Formula & Symmetry & System & Functional & Remark & Result \\
\hline
Nb1 Si2 & P6$_2$22, #180 & native Nb interstitial ($\mathrm{Nb_{i}}$) & PBEsol & the same calculation in r2SCAN missed its lab check on diffusion in compounds & migration energy E$_m$ (∥ c) 0.94 eV; defect formation energy plus migration barrier along the c axis, stoichiometric crystal at 300 °C 6.82 eV \\
N1 Ta2 & P-31m, #162 & $\mathrm{Si_{i}}$ diffusion & RPBE on r²SCAN geometries & not checked against measurements & activation energy for migration within the (001) plane 2.02 eV; migration energy for three-dimensional diffusion 2.72 eV; transition-state solution energy of Si, highest saddle, vs. elemental bulk Si 6.22 eV; relative energy of the true interstitial configuration, referenced to the most stable configuration with the atom on a host site 0.32 eV; diffusion barrier between interstitial sites, excluding paths that rest on a host atom's site 1.71 eV \\